{"compound": "ZnIn6Sn", "space_group": "C2/m", "method": "r²SCAN", "distance between nearest indium atoms [Å]": 3.01, "NN Zn–In separation [Å]": 3.01, "NN Zn–Sn separation [Å]": 3.05}
{"compound": "CaNi2O8P2", "space_group": "R-3", "method": "r2SCAN+U", "NN P–O separation [Å]": 1.50, "NN Ni–O separation [Å]": 2.05, "NN Ca–O separation [Å]": 2.76}
{"compound": "NpSe4Tl2Tm", "space_group": "P2/m", "method": "r2SCAN+rVV10", "NN Tm–Se separation [Å]": 2.83, "NN Np–Se separation [Å]": 2.92, "NN Tl–Se separation [Å]": 3.26}
{"compound": "C13H14O5", "space_group": "P21", "method": "r2SCAN+rVV10", "NN C–H separation [Å]": 1.08, "NN C–O separation [Å]": 1.21, "distance between nearest carbon atoms [Å]": 1.39}